According to HSE06, NiSeS₅F₂ [P1, triclinic] (remark: doubtful: it includes the strain energy of another functional's geometry) has an energy of mixing from NiS6F2 and NiSe6F2 in the P-1 structure of -0.061 meV/atom.